Simulation summary

tetragonal titanium monoaluminide in P4/mmm, No. 123, L10 structure, in tension along [001], other stresses relaxed by r2SCAN (remark: past the first instability in r2SCAN) → bond distance r_Ti–Al (bond with the largest elongation, ε_tensile = 35%) 3.325 Å, bond distance r_Ti–Al (bond with the largest elongation, ε_tensile = 37.5%) 3.365 Å, bond distance r_Ti–Al (bond with the largest elongation, ε_tensile = 40%) 3.406 Å, bond distance r_Ti–Al (bond with the largest elongation, ε_tensile = 42.5%) 3.448 Å, bond distance r_Ti–Al (bond with the largest elongation, ε_tensile = 45%) 3.489 Å